Simulation summary

Task: estimate the r2SCAN result for Tl2GeF6 (Fm-3m).
Answer: lattice constant a 8.502 Å, density 6.436 g/cm³, mean distance to the nearest neighbour 2.082 Å and shortest distance between two atoms 1.814 Å